Simulation summary

We ran HSE06 on r2SCAN geometries on the O atom (of those within 4 Å) whose 1s level changes most at an O vacancy (charge +2) in a-InGaZnO (In:Ga:Zn = 10:1:1) (remark: such values missed their lab check; a learned potential made the glass; some sites aren't minima in HSE06; some sites include a lasting rearrangement of the glass) and found that its size of the quadrupole coupling C_Q of ¹⁷O (mean over 33 sites) is 3.46 MHz, its size of the quadrupole coupling C_Q of ¹⁷O (lowest of 33 sites) is 0.65 MHz, its size of the quadrupole coupling C_Q of ¹⁷O (highest of 33 sites) is 6.62 MHz, its scatter (1σ) of the size of the quadrupole coupling C_Q of ¹⁷O (over 33 sites) is 1.48 MHz, its size of the quadrupole coupling C_Q of ¹⁷O (mean over the 3 sites where it's bonded to 2 In, 1 Ga and 1 Zn) is 3.27 MHz and its size of the quadrupole coupling C_Q of ¹⁷O (mean over the 6 sites where it's bonded to 3 In) is 4.70 MHz.
When the O atom (of those within 4 Å) whose 1s level changes most at an O vacancy (charge 0) in a-InGaZnO (In:Ga:Zn = 2:3:1) is calculated with LAK on r2SCAN geometries (remark: such values missed their lab check; a learned potential made the glass; some sites may ionize in a larger cell; some sites include a lasting rearrangement of the glass), the size of the quadrupole coupling C_Q of ¹⁷O (mean over 32 sites) is 3.79 MHz, the size of the quadrupole coupling C_Q of ¹⁷O (lowest of 32 sites) is 1.04 MHz, the size of the quadrupole coupling C_Q of ¹⁷O (highest of 32 sites) is 5.31 MHz, the scatter (1σ) of the size of the quadrupole coupling C_Q of ¹⁷O (over 32 sites) is 1.05 MHz, the size of the quadrupole coupling C_Q of ¹⁷O (mean over the 6 sites where it's bonded to 2 In and 1 Ga) is 4.07 MHz and the size of the quadrupole coupling C_Q of ¹⁷O (mean over the 3 sites where it's bonded to 2 In, 1 Ga and 1 Zn) is 2.27 MHz.
We ran DFT-r2SCAN on the O atom (of those within 4 Å) whose 1s level changes most at an O vacancy holding two H (charge 0) in amorphous indium-gallium oxide (1:1 In:Ga) (remark: such values missed their lab check; a learned potential made the glass; some sites include a lasting rearrangement of the glass) and found that its size of the quadrupole coupling C_Q of ¹⁷O (mean over 8 sites) is 3.79 MHz, its size of the quadrupole coupling C_Q of ¹⁷O (lowest of 8 sites) is 1.87 MHz, its size of the quadrupole coupling C_Q of ¹⁷O (highest of 8 sites) is 5.96 MHz and its scatter (1σ) of the size of the quadrupole coupling C_Q of ¹⁷O (over 8 sites) is 1.27 MHz.
We ran DFT-r2SCAN on the O atom (of those within 4 Å) whose 1s level changes most at an O vacancy holding one H (charge -1; with two electrons trapped on metals) in a-InGaZnO (In:Ga:Zn = 5:1:6) (remark: such values missed their lab check; a learned potential made the glass; most sites may ionize in a larger cell; some sites aren't minima in HSE06; some sites include a lasting rearrangement of the glass; most sites are probably less stable than at charge +1) and found that its size of the quadrupole coupling C_Q of ¹⁷O (mean over 28 sites) is 3.17 MHz, its size of the quadrupole coupling C_Q of ¹⁷O (lowest of 28 sites) is 1.55 MHz, its size of the quadrupole coupling C_Q of ¹⁷O (highest of 28 sites) is 5.49 MHz and its scatter (1σ) of the size of the quadrupole coupling C_Q of ¹⁷O (over 28 sites) is 1.25 MHz.
We ran LAK on r2SCAN geometries on a hydroxyl's O at an O vacancy holding two H (charge +2) in a-InGaZnO (In:Ga:Zn = 1:4:1) (remark: such values missed their lab check; a learned potential made the glass; some sites aren't minima in HSE06; some sites include a lasting rearrangement of the glass) and found that its size of the quadrupole coupling C_Q of ¹⁷O (mean over 9 sites) is 5.44 MHz, its size of the quadrupole coupling C_Q of ¹⁷O (lowest of 9 sites) is 4.18 MHz, its size of the quadrupole coupling C_Q of ¹⁷O (highest of 9 sites) is 7.02 MHz and its scatter (1σ) of the size of the quadrupole coupling C_Q of ¹⁷O (over 9 sites) is 1.03 MHz.
When the O atom (of those within 4 Å) whose 1s level changes most at an O vacancy (charge 0) in amorphous indium-zinc oxide (1:1 In:Zn) is calculated with LAK on r2SCAN geometries (remark: such values missed their lab check; a learned potential made the glass; some sites may ionize in a larger cell; some sites aren't minima in HSE06; some sites include a lasting rearrangement of the glass), the size of the quadrupole coupling C_Q of ¹⁷O (mean over the 7 sites where it's bonded to 1 In and 3 Zn) is 1.99 MHz.
When the O atom (of those within 4 Å) whose 1s level changes most at an O vacancy (charge +2) in amorphous indium-gallium oxide (2:1 In:Ga) is calculated with LAK on r2SCAN geometries (remark: such values missed their lab check; a learned potential made the glass; some sites aren't minima in HSE06; some sites include a lasting rearrangement of the glass), the size of the quadrupole coupling C_Q of ¹⁷O (mean over the 5 sites where it's bonded to 3 In) is 4.87 MHz, the size of the quadrupole coupling C_Q of ¹⁷O (mean over the 6 sites where it's bonded to 3 In and 1 Ga) is 3.08 MHz and the size of the quadrupole coupling C_Q of ¹⁷O (mean over the 4 sites where it's bonded to 1 In and 2 Ga) is 5.31 MHz.
We ran DFT-r2SCAN on the O atom (of those within 4 Å) whose 1s level changes most at an O vacancy (charge 0) in a-InGaZnO (In:Ga:Zn = 1:1:2) (remark: such values missed their lab check; a learned potential made the glass; some sites may ionize in a larger cell; some sites aren't minima in HSE06; some sites include a lasting rearrangement of the glass) and found that its size of the quadrupole coupling C_Q of ¹⁷O (mean over 32 sites) is 3.18 MHz, its size of the quadrupole coupling C_Q of ¹⁷O (lowest of 32 sites) is 0.90 MHz, its size of the quadrupole coupling C_Q of ¹⁷O (highest of 32 sites) is 5.65 MHz, its scatter (1σ) of the size of the quadrupole coupling C_Q of ¹⁷O (over 32 sites) is 1.30 MHz, its size of the quadrupole coupling C_Q of ¹⁷O (mean over the 4 sites where it's bonded to 2 Ga and 1 Zn) is 4.98 MHz and its size of the quadrupole coupling C_Q of ¹⁷O (mean over the 3 sites where it's bonded to 1 Ga and 3 Zn) is 2.33 MHz.